Calculated properties

| Formula | Space group | System | Functional | dNN(Na–N) at q = -3 [Å] | off-centre displacement of the Na atom at charge -3 [Å] |
|---|---|---|---|---|---|
| silicon carbodiimide nitride | Aea2 | Na replacing Si (Na_Si) | HSE | 2.23 | 0.76 |